DFT results

1. bare (111)-oriented palladium surface, surface Pd atom (bonded to 9 Pd, and to O of the adsorbate; 0.1 Å above the adsorbate-free surface's top heavy atom) beside intact adsorbed iPrOH, coverage 0.95 × 10¹⁴ cm⁻²: RPBE ΔSCF on r2SCAN+rVV10 geometries binding energy of the Pd 3d5/2 photoemission line (zero at the Fermi level, calibrated using one measured line) 334.90 eV, EB(Pd 3d5/2) − EB(substrate Pd 3d5/2) -0.18 eV